Calculated properties

β-Si₃N₄(0001) surface with 6.0 Cl atoms and 6.0 NH groups per nm², etch step (*N)2(*NH)SiCl + HF(g) + NH3(g) → (*N)2(*NH)SiF + HCl(g) + NH3(g) (HF replacing Cl, with NH3 as the proton's relay), simulation cell of 1.50 nm² by HSE06-D3(BJ)//r2SCAN+rVV10 with a ωB97M-V cluster correction (remark: not checked against measurements) => co-adsorption energy of both molecules before reaction (negative if bound) -0.79 eV, reaction energy (from the separated reactants to the separated products) -0.53 eV
Co (P63/mmc), cleavage through a sheet of V on Co sites in the (0001) plane, 4.78 V per nm² or 1 per 4 primitive cells of the plane, neutral cell, cut between atomic planes 1.98 Å apart by r2SCAN on rescaled PBEsol geometries (remark: not checked against measurements) => relaxed work of separation (both faces together) 4.40 J/m²